Calculated properties

Q: What does r2SCAN+rVV10 give for RuIr2O7 (Cc)?
A: The formation energy is -0.9 eV per atom.

Task: estimate the DFT (r2SCAN) result for YNb3C3 (P-3m1).
Answer: formation energy -0.6 eV per atom

Q: What does r2SCAN+rVV10 give for FeGa2Te5 (Pmn21)?
A: The formation energy is -0.2 eV per atom.

Q: What does DFT (r2SCAN) give for Mg3HfO5 (Cmcm)?
A: The formation energy is -3.2 eV per atom.

Task: estimate the r2SCAN+rVV10 result for Ni2Sc2Te5 (R-3m).
Answer: formation energy -0.8 eV per atom

Task: estimate the r2SCAN+rVV10 result for AlNbMoO7 (P21/m).
Answer: formation energy -2.6 eV per atom

Q: What does DFT (r2SCAN) give for Ti6MnGe (Pmna)?
A: The formation energy is -0.2 eV per atom.

Q: What does r2SCAN+rVV10 give for CdSb2 (Pna21) (no spin)?
A: The formation energy is 0.0 eV per atom.